According to r²SCAN, monoclinic Zn₂Au₄Ag₅ [P2/m] has a CIE L* of 89, a CIELAB a* of 1, a CIELAB b* of 9 and a chroma in the CIE L*a*b* colour space of 9.
According to r²SCAN+rVV10, orthorhombic ClF₃ [Pnma] has an electron band mass of 5.60 m₀.
At the r²SCAN level, LiCaYS3 [C2/m] shows a ⟨V_Bader⟩(Li) of 3.7 Å^3, a ⟨V_Bader⟩(Ca) of 13.9 Å^3, a ⟨V_Bader⟩(Y) of 14.1 Å^3 and a ⟨V_Bader⟩(S) of 31.9 Å^3.
At the r²SCAN level, MnNi15Sn4 [P4/mmm] shows a density of states at the Fermi level with spin-orbit coupling of 0.61 per eV per atom.